crystal; case; functional; remark; ⁷¹Ga quadrupole coupling constant (C_Q) [MHz]; electric-field-gradient (EFG) asymmetry η
a-InGaZnO4 cooled at a rate of 270 × 10¹² K/s; Ga atom (bonded to 4 O at 1.84 to 1.93 Å), pristine, quenched model 3; r2SCAN; "such values missed their lab check; a learned potential made the glass"; 23.7; 0.29